Crystal; System; Method; Remark; Quadrupole coupling C_Q of ¹⁷O [MHz]; Field-gradient asymmetry η
amorphous InGaZnO4 (cooled at 270 K/ps); "O atom (bonded to 1 In, 1 Ga and 2 Zn; 3.76 Å from the defect) at interstitial H (charge +1; as a hydroxyl; nearest metals Zn at 2.3 Å, In at 2.6 Å, Ga at 2.6 Å, Zn at 2.7 Å and In at 3.0 Å)"; r²SCAN; "such values missed their lab check; a learned potential made the glass"; 2.61; 0.40